formula & case & theory & remark & areal resistance [fΩ m²] & mean electron reflectance [%] & G/A (Landauer) [×10¹⁵ S/m²] \\
\hline
Σ67 (337)[1-10] symmetric tilt grain boundary in rock-salt ZrN & - & LAK + Landauer transport & the same calculation in r2SCAN missed its lab check on pure metals' clean boundaries; a lower structure may exist & 2.20 & 71.2 & 0.3237 \\
CsCl-type RhAl(110) / 3.2 O atoms nm⁻² / CsCl-type RhAl(110) & listed from the bottom up, close-packed rows parallel & PBEsol + Landauer transport & the same calculation in r2SCAN missed its lab check on sharp joins of pure metals; an idealized interface & 3.40 & 58.9 & 0.1730 \\